Computed values

PBEsol+D3 run on Ag2Mg2Ca (I4/mmm) finished: average DOS within approximately ±0.2 eV of the Fermi level = 0.492 states/eV per atom
optPBE-vdW run on LuH2Cl (R-3m) finished: formation enthalpy = -1.27 eV per atom
DFT-PBEsol run on pyrite-type SiN2, under uniaxial strain of +1% in the [111] direction finished: ε(0) = 11.2
SG4 run on alpha-quartz GeO2 (P3_121), +1.5% equibiaxial strain in (0001) finished: strain energy Es = 0.744 meV atom⁻¹, direction-averaged in-plane stress σip (positive for tension) = 0.917 GPa